Computed values

BLYP run on Ti3AuAl2 (Cmmm), (010) surface, 5.9 Å film finished: work function = 3.64 eV
vdW-DF2 run on V7Ru intermetallic (I4/mmm), (100) surface plane, 8.4 Å slab finished: work function = 4.87 eV
SevenNet-0 (machine-learned potential) run on Fe5Pt5Pd2 (C2/m), (100) surface, 18.1 Å film finished: surface energy = 1.60 J/m2
r2SCAN meta-GGA run on CdZnSiO4 (Cm), neutral oxygen monovacancy (V_O) (site 2 of 6), vs. pure elements, 28 atoms/cell (remark: doubtful: a reported test of magnetic order or of stability may not show what is said of it) finished: formation energy = 4.86 eV
HISS run on sodium gold selenide NaAuSe2 (P2_1/c), (010) surface plane, 12.5 Å slab finished: ionization energy = 5.66 eV
r2SCAN meta-GGA run on MgNi3 intermetallic (P6_3/mmc) (remark: doubtful) finished: orbital moment of the most magnetic element = 0.037 μB
r2SCAN meta-GGA run on barium bismuth oxide Ba4Bi2O (I4mm), (100) surface plane, 10.4 Å slab finished: mean distance to the nearest neighbour = 2.982 Å, distance between the film's outermost nuclei = 8.696 Å, shortest distance between two atoms = 2.558 Å
GGA-PBEsol run on HfFeB4 (Cmmm), (110) surface, 11.1 Å film finished: surface energy = 3.48 J/m2
r2SCAN meta-GGA run on La2Cu3Ga6 (P-62m) finished: volume = 19.0 Å³/atom
r2SCAN meta-GGA run on MnAu2Zn intermetallic, (110) thin film, approx. thickness 9 Å, Pd instead of the outermost Au finished: density of states within about 0.2 eV of the Fermi level = 0.435 states/eV per atom, spin polarisation near the Fermi level = -16.41 %, largest spin moment on one atom = 4.483 μB
MACE-MPA-0 (machine-learned potential) run on Mn4CuAl5 intermetallic (P4/mmm) finished: shear modulus (Hill average) = 63.71 GPa, Young's modulus (Hill average) = 165.0 GPa, elastic constant C11 = 225.1 GPa, elastic constant C12 = 72.82 GPa, elastic constant C13 = 117.0 GPa, elastic constant C33 = 149.2 GPa
r2SCAN meta-GGA run on BaPd3Ga4 intermetallic (P4/mmm) finished: density of states within about 0.4 eV of the Fermi level = 0.417 states/eV per atom
HSE06 hybrid DFT run on indium gallium aluminum arsenide In2Ga4AlAs7 (R3m), neutral indium antisite on the aluminum site (In_Al), vs. pure elements, 56 atoms/cell finished: formation energy = 0.56 eV
PET-OMat-S (machine-learned potential) run on Mg2NiS2O2 (Cmmm) finished: shear modulus (Hill average) = 50.63 GPa, Young's modulus (Hill average) = 127.8 GPa, highest zone-centre vibration of the computed cell = 648.8 cm⁻¹, Poisson's ratio (Hill average) = 0.262, longitudinal speed of sound in a polycrystal = 6.711 km/s, transverse speed of sound in a polycrystal = 3.809 km/s
PET-OMat-S (machine-learned potential) run on NiAgBi2 intermetallic (P-3m1) finished: lowest optical phonon at the zone centre (negative if imaginary) = 75.66 cm⁻¹
AM05 run on Cd5Hg3Se6Te2 (P1), neutral Se vacancy (site 1 of 6), 32-atom cell, from the pure elements (remark: doubtful: it includes the strain energy of another functional's geometry) finished: formation energy = 1.78 eV
r2SCAN-L run on Sc3GeN (P4/mbm) finished: computed band gap = 0.00 eV
GGA-PBEsol run on TiRh8 intermetallic, (110) thin film, approx. thickness: 11 Å, orientation: {100} (parent cubic basis), substitution: Ru for outermost Rh finished: density of states within about 0.2 eV of the Fermi level = 1.400 states/eV per atom
HISS run on HfNb2CN2(110) (I4mm), 11.1 Å slab finished: computed band gap = 0.00 eV
vdW-DF2 run on Pd5Ni (R32), (10-10) surface, 4.0 Å film finished: density of states within about 0.2 eV of the Fermi level = 1.597 states/eV per atom, spin polarisation near the Fermi level = -53.28 %, largest spin moment on one atom = 1.101 μB
GGA-PBEsol run on Pd2Al intermetallic (I4/mmm), (101) surface plane, 14.1 Å slab finished: work function = 4.52 eV
HSE06+D3(BJ) run on Ce2GeBr2 (P-3m1) finished: net magnetic moment = 0.40 μB/atom
r2SCAN+D3(BJ) run on orthorhombic calcium zirconium oxide finished: computed widest gap near the Fermi level = 4.606 eV, computed gap between filled and empty levels = 4.606 eV
LDA+SOC run on cesium hexabromotungstate(IV) (Fm-3m), (111) surface plane, 6.1 Å slab finished: computed band gap = 0.00 eV